DFT results

Within DFT (r2SCAN), Be2SeS (P-4m2, No. 115) is found to have a gap slope with pressure of -27.8 meV/GPa, a calculated gap slope with log volume of 2.45 eV, a calculated least direct gap slope with log volume of 2.11 eV and a hydrostatic bulk modulus of 88.0 GPa.
Within DFT (r2SCAN), Sc2Se3 (R-3c) is found to have a gap slope with pressure of -18.1 meV/GPa, a calculated gap slope with log volume of 1.30 eV, a calculated least direct gap slope with log volume of 1.41 eV and a hydrostatic bulk modulus of 71.9 GPa.
tin sesquiselenide (Cc, No. 9) was studied in r2SCAN+rVV10, where its gap slope with pressure equals -157 meV/GPa, its calculated gap slope with log volume equals 2.80 eV, its calculated least direct gap slope with log volume equals 3.00 eV and its hydrostatic bulk modulus equals 17.9 GPa.
calcium manganese zirconium oxide (Ca2MnZrO6) (P21/c, No. 14) was studied in r2SCAN+U, where its gap slope with pressure equals 33.7 meV/GPa, its calculated gap slope with log volume equals -6.08 eV, its calculated least direct gap slope with log volume equals -6.47 eV, its log moment slope with log volume equals 0.45 and its hydrostatic bulk modulus equals 180 GPa.
Tl2TeCl6 (Fm-3m) was studied in r2SCAN+rVV10, where its gap slope with pressure equals -81.5 meV/GPa, its calculated gap slope with log volume equals 1.86 eV, its calculated least direct gap slope with log volume equals 1.41 eV and its hydrostatic bulk modulus equals 22.8 GPa.
Within r2SCAN+rVV10, MnIn2Se3S (P1) is found to have a gap slope with pressure of 10.1 meV/GPa, a calculated gap slope with log volume of -0.35 eV, a calculated least direct gap slope with log volume of -0.35 eV, a log moment slope with log volume of 0.05 and a hydrostatic bulk modulus of 34.2 GPa.
Within DFT (r2SCAN), Ca3Li4Si2N6 (C2/m, No. 12) is found to have a gap slope with pressure of 9.8 meV/GPa, a calculated gap slope with log volume of -1.05 eV, a calculated least direct gap slope with log volume of -1.03 eV and a hydrostatic bulk modulus of 106 GPa.
strontium trisulfide (P-421m, No. 113) was studied in DFT (r2SCAN), where its gap slope with pressure equals -15.4 meV/GPa, its calculated gap slope with log volume equals 0.65 eV, its calculated least direct gap slope with log volume equals 0.66 eV and its hydrostatic bulk modulus equals 42.3 GPa.